DFT results

compound, symmetry, system, method, remark, result
wurtzite AlN, P63mc, "Ga on Al's site next to a vacancy of Al, charge -2, spin 1/2, about Cs symmetry, nucleus: Al with 4 N at 1.88 to 1.90 Å, 4.6 Å from the atom with the most spin, mean of 2 alike", HSE06 hybrid DFT, the isotropic part lacks core polarization, ²⁷Al Fermi contact coupling A_iso 1.12 MHz; ²⁷Al anisotropic hyperfine constant b (A∥ = a + 2b) 1.06 MHz
HfSiO4 glass, -, "reaction Si-O + HBr → Si-Br + H-O of one molecule with one Si-O bond, in the product state after cleavage of one typical Si–O bond (length 1.62 Å, Si–O–Si angle 138°, Si center bound to 4 O, departing O to 2 Si)", r²SCAN+rVV10, a learned potential made the glass; other bonds change too, distance between the attacked Si and the leaving O 3.48 angstrom; r(Si_attacked–Br_molecule) 2.20 angstrom; separation of the migrating hydrogen from the molecule-derived bromine 2.53 angstrom; d(O_leaving–H_transferred) 0.97 angstrom
cubic Cu, No. 225, "Mg impurity on the (100) surface, unreconstructed vicinal (9 -1 1) surface, steps along [011], terrace width 11.4 Å, one Mg per 7.6 Å of step length, relative to Mg substituting for a surface-layer Cu atom at the terrace center", r²SCAN+rVV10 on rescaled PBEsol geometries, not checked against measurements, "substitutional site energy at a step-edge Cu position 0.01 eV; site energy for substitution of a top-layer Cu atom at the foot of the step 0.34 eV; E_site (solute adatom attached to the step, μ_Cu = E_bulk per atom) 0.06 eV; energy of the terrace adatom site, with the extra Cu atom at its bulk chemical potential 0.61 eV"
gas-phase EI fragmentation TaCl4(NiPr2) + e⁻ → [NiPr2]⁺ (rearrangement ion) + TaCl4 + 2e⁻, -, -, ωB97M-V//ωB97X-D3(BJ), not checked against measurements, thermodynamic threshold (T = 0 K) 7.79 eV
first intermediate in the aqueous cleavage of the Si-As bond of SiH2(OH)-AsH2 (a cluster model of arsenic-doped silicon) by NH2O⁻, -, "3 further explicit waters, etchant at 1 mol/L, associative path; at this point: adduct", B3LYP-D4/C-PCM, -, d(Si–As) for the bond to the leaving group 2.416 angstrom
Si dangling bond back-bonded to two Si and one O near the HfO2/Si(001) interface, -, "0.4 Å into the Si from interface 1, the upper (001) face of Si against HfO2, total charge 0, reaction: Si-H + H′2 → Si-H′ + HH′", RPBE, one path at one site in one model; the same calculation in HSE06 missed its lab check, ΔE‡ (forward) 1.96 eV
amorphous In-Ga-Zn-O (In:Ga:Zn = 1:3:2), -, "O atom (bonded to 1 In, 1 Ga and 1 Zn; 3.52 Å from the defect) at an O vacancy holding one H (charge +1; as H on metal; the missing O was bonded to 2 Ga and 1 Zn; nearest metals Ga at 1.8 Å, Ga at 1.9 Å, Zn at 2.2 Å, Ga at 2.9 Å and Zn at 3.4 Å)", r2SCAN meta-GGA, such values missed their lab check; a learned potential made the glass, C_Q (e²qQ/h) of ¹⁷O 4.85 MHz; electric field gradient asymmetry parameter 0.35
interstitial H in amorphous In-Si-Zn oxide (In:Si:Zn = 3:1:2), -, "145-atom sample no. 5, Fermi level at the conduction band minimum, against ½H2", HISS, a learned potential made the glass; not checked against measurements; includes a lasting rearrangement of the glass, energy of formation at the most favourable site as a hydroxyl group with two neighbouring trapped electrons (charge -1) -0.77 eV
CH3CHCH* → CH2CHCH* + H* on Al/Cu-terminated η2-CuAl(001) (axes b < c < a), -, -, r²SCAN+rVV10//rev-vdW-DF2, the same calculation in rev-vdW-DF2 missed its lab check, energy barrier for the surface reaction from the adsorbed initial state 1.17 eV
amorphous GaZnO_x (Ga/Zn = 1/1), -, "Zn atom (bonded to 4 O; to 5 O without the defect; 2.30 Å from the defect) at an O vacancy holding one H (charge +1; as H on metal; the missing O was bonded to 1 Ga and 2 Zn; nearest metals Zn at 2.0 Å, Ga at 2.1 Å, Zn at 2.3 Å, Ga at 2.9 Å and Ga at 3.2 Å)", r2SCAN meta-GGA, "not checked against measurements; a learned potential made the glass; without the cell's charged background, about 0.2 eV higher per unit of positive charge; with the core hole its sign may differ", initial-state Zn 1s core-level binding energy shift relative to the Zn average in the defect-free film 0.68 eV; defect-induced initial-state shift in the Zn 1s binding energy of the same atom 0.65 eV
HfZrO4, Pc, "Sc on Hf's site next to Ti on Hf's site, polar orthorhombic phase, Hf and Zr in alternate (001) planes, charge 0, spin 1/2, about C1 symmetry, nucleus: O with 1 Hf at 2.02 Å, 1 Zr at 2.13 Å and 1 Sc at 2.16 Å, 2.71 Å from the atom with the most spin", PBEsol on HSE06 geometries, "a lower, rearranged state exists; the sign means little, as η is near 1", oxygen-17 quadrupole coupling constant (QCC) -0.58 MHz
H_i in the interfacial region of Al2O3 on Si(001), -, "0.8 Å into the amorphous Al2O3 from interface 2, the lower (001) face of Si against Al2O3, bonded to 1 O at charge +1, bonded to 1 Si at charge -1, Fermi level at the VBM of Si, against H2 molecules", HSE06 hybrid DFT, one site in one model; the defect moves or rebonds away from this site; not checked against measurements, E^f (q = 0) 1.35 eV
"InGaZnO4 (amorphous, quench rate = 3 K/ps)", -, "O atom (bonded to 2 In, 1 Ga and 1 Zn at 1.92 to 2.18 Å), quenched structure 6, no defects", r²SCAN with semicore states, such values missed their lab check; a learned potential made the glass, C_Q (e²qQ/h) of ¹⁷O 1.78 MHz
amorphous La2Si2O7, -, "reaction Si-O + NH3 → Si-NH2 + H-O of one molecule with one Si-O bond, mean over 2 typical bonds", PBE0-D3(BJ) on r²SCAN+rVV10 geometries, the same calculation in r2SCAN+rVV10 missed its lab check on reaction energies; a learned potential made the glass; the search is unsure in glasses with a metal; at some sites the attacked bond doesn't fully break; at some sites it includes a lasting rearrangement of the glass, reaction energy relative to the gas-phase molecule and the pristine glass (negative = exothermic) 1.07 eV
reaction Ni(CH3CH(CH3)NCHCHNC(CH3)CH3)* → Ni* + CH3CH(CH3)NCHCHNC(CH3)CH3* on Ni/Si-terminated NiSi(010) (axes b < a < c), -, -, rev-vdW-DF2, this method puts whole depositions too far uphill, "reaction energy relative to isolated adsorbed species, without coadsorbate interactions -0.11 eV"
clean MgO(100), -, "ordered monolayer of the thiol C10H5F17S (R-SH → RS* + H*, R = 1H,1H,2H,2H-perfluorodecyl, H* on a surface anion), areal density 3.79 nm⁻², 2-molecule supercell", rev-vdW-DF2, "this kind of calculation missed its lab check; such changes were mostly too negative; protons moved, so the layer isn't quite the equation's product", "vacuum level shift ΔE_vac on coating, excluding band bending 2.07 eV"
Br-for-OH exchanged (0.9 nm⁻²) reconstructed amorphous Al2O3 with OH, -, "recoil ejection of Br from the surface, outward normal impulse on the bromine atom, bound to 1 surface aluminum atom and recessed 0.55 Å from the highest atom, recoil energy 6.992 eV, one trajectory in a 1.11 nm² cell at 0 K", r²SCAN molecular dynamics, the fragment may still share charge with the slab where its flight was stopped; a learned potential made the glass, pull-back force on Br at 113.8 fs 0.60 eV/Å; pull-back force on Br at 134.8 fs 0.44 eV/Å
OH-covered a-Ta2O5 with 4.7 OH sites per nm², -, "reaction O-TaCl4* + H2O → O-TaCl3(OH)* + HCl (co-reactant's ligand exchange; following O-H* + TaCl5 → O-TaCl4* + HCl; the grafted Ta is bonded to one O of the surface; one surface proton has also moved), simulation box cross-sectional area: 1.27 nm2", HSE06-D3(BJ)//r²SCAN+rVV10, not checked against measurements; one patch of a glass that a learned potential made; the reference surface relaxed to a lower form, E_ads before reaction (negative = bound) -0.89 eV; reaction energy from separated reactants to separated products 0.33 eV; reaction energy from separated reactants to separated products at the most favorable site found 0.08 eV; pre-desorption reaction energy E_rxn (vs. separated reactants) -0.11 eV; energy of desorption of the volatile reaction product 0.44 eV
a single Au adatom on monolayer 1T-PtSe2, -, unreacted with the surface, r²SCAN+rVV10, this method missed its lab check, "−E_ads, relative to the free atom (positive for stable adsorption) 1.55 eV"
m-HfO2, -, "Nb_Hf-Lu_Hf, charge-state-specific ground-state geometry", DD-r²SCAN, the supercell may bias an open shell's anisotropy; not checked against measurements, "formation energy shift per percent of tensile biaxial (001) strain, q = +1, at EF = EV -28 meV/%; ∂E_form/∂ε for [100] uniaxial loading with free lateral relaxation, tensile strain positive, charge +1, Fermi energy at the VBM 8 meV/%"
6-layer stack of BN in Ab Ca Ab Bc Ab Bc stacking, -, "anion positions in capital letters, lowest atomic plane first", HSE06-D3(BJ) on r²SCAN+rVV10 geometries, not checked against measurements, change in electrostatic potential from the bottom vacuum to the top vacuum 118.9 mV; perpendicular 2D polarization P⊥ (positive from bottom to top) 1.053 pC/m
unmodified rhodium (111), -, "ordered monolayer of the amine C6H7N (R-NH2 → RNH2*, R = phenyl)", optB88-vdW on rev-vdW-DF2 geometries, "this kind of calculation missed its lab check; at one density or more, not every molecule is bonded to the surface", "surface coverage that minimizes the energy per molecule (out of 3.22, 4.02 and 4.6) 3.22 molecules/nm²"
orthorhombic TiSi2, No. 63, "Pt diffusion by exchange with a vacancy, replacing silicon, paired with a silicon vacancy, with a < c < b", RPBE on r²SCAN geometries, not checked against measurements; activation energies built on it missed their lab check, "activation energy for migration within the (010) plane 1.27 eV; upper-bound activation energy for migration in three dimensions 2.40 eV; maximum saddle-point energy of the dopant-moving jumps, with the lowest dopant–vacancy pair as zero 1.27 eV"
near-interface Si vacancy with added H at Si2N2O on Si(001), -, "z = 3.5 Å into Si, with z = 0 at interface 1", r2SCAN meta-GGA, one site in one model; a broken-symmetry spin state; not checked against measurements, "binding energy ΔEb at EF − EV(Si) = 0 (reference: H interstitial 8.4 Å into the Si, positive for a bound state) 1.96 eV; energy released on capture of an interstitial H atom from 8.4 Å inside the Si with the Fermi level midway between the VBM and CBM of Si 2.34 eV"
"hydroxylated bixbyite In2O3(111), with 3.4 bridging OH per nm²", -, "O atom (in C2H3O2; bonded to C, and to In of the surface; one of 2 alike) of the adsorbed product of the step OH* + AcOH → OAc* + H2O, coverage 0.56 per nm²", r²SCAN on r²SCAN+rVV10 geometries, the product may have lower forms, "ground-state Bader charge of O -1.25 e; QTAIM charge of O in the presence of the core hole, including the hole's charge -0.73 e; ΔN_Bader of the adsorbate (core-hole state minus ground state, overestimates charge transfer) 0.19; spread of the O 1s initial-state shifts across like atoms (highest minus lowest) 0.06 eV"
tetragonal TaTiN2, No. 141, "Rh_Ti defect, alloy with an ordered atomic arrangement", r2SCAN meta-GGA, -, Rh Bader charge 0.03 e; magnetic moment on the Rh atom 0 Bohr magnetons; relaxation volume ΔV_rel 6.1 Å³; shortest rhodium-nitrogen distance 1.93 angstrom
hexagonal Hf, No. 194, "Li diffusion by exchange with a vacancy, replacing hafnium, with a hafnium-site vacancy as its partner", RPBE on r²SCAN geometries, not checked against measurements, "activation energy for migration within the (001) plane 0.88 eV; upper-bound activation energy for migration in three dimensions 0.95 eV; maximum saddle-point energy of the dopant-moving jumps, with the lowest dopant–vacancy pair as zero 0.62 eV; binding energy of the solute–vacancy pair (positive values mean binding) 0.02 eV"
Cl_ad on the Se-terminated surface of free-standing monolayer WSSe (Janus 2H), -, -, r²SCAN+rVV10, such values missed their lab check, (0/−) thermodynamic transition level above the valence band edge 0.61 eV; (0/−) thermodynamic transition level below the conduction band edge 1.24 eV; ε(0/-1) − E_vac -5.06 eV
outward diffusion of O at the Si-terminated ZrSi2(021) surface, -, "axes c < a < b, the most weakly bound atom of an adsorbed layer of 4.9 O atoms/nm² (3 per cell), with the others left on the surface, from its most stable site 2.58 to 5.16 Å deep to that up to 2.58 Å deep", RPBE on rescaled rev-vdW-DF2 geometries, not checked against measurements, overall ΔE‡ (no ZPE correction) 0.51 eV
cubic RuSi, No. 221, "Rh diffusion by exchange with a vacancy, replacing ruthenium, with a ruthenium-site vacancy as its partner", optB86b-vdW on r²SCAN geometries, the same calculation in r2SCAN missed its lab check; an upper bound; sensitive to the numerical settings, Ea for diffusion at constant cv 3.65 eV
tetragonal TiAl3, No. 139, "free-standing [100] nanowire (d = 1.29 nm), Al3Ti-type (D022), 32 atoms per axial period, composition Al24Ti8, 300 K, transport along the wire", r2SCAN meta-GGA, "not checked against measurements; magnetic here, unlike the bulk, perhaps spuriously", G_ball 5.36 G₀; ballistic conductance per unit cross-sectional area 0.317 ×10¹⁵ S/m²; area-normalized ballistic conductance relative to bulk 0.576; conductivity normalised by its bulk value at the same constant τ 0.265; majority-spin ballistic conductance fraction G_maj/(G_maj + G_min) 47 %
second intermediate in the aqueous cleavage of the Si-N bond of SiF2-NH in the ring SiF2NH(SiH2NH)2 (a cluster model of silicon nitride) by water (helped by H3PO4), -, "3 further explicit waters, etchant at 1 mol/L, associative path; at this point: adduct", B3LYP-D4/C-PCM, -, d(Si–N) for the bond to the leaving group 1.726 angstrom; internuclear separation R(Si–O) of the new bond 1.802 angstrom; angle θ between the newly formed bond and the bond to the leaving group (LG) 88 deg